DFT results

* Al$_{4}$ZnAs$_{4}$Te [R3m, rhombohedral], using the ZnAl$_{4}$As$_{4}$Se cell parameters: PBEsol bulk modulus B$_{0}$ 81 GPa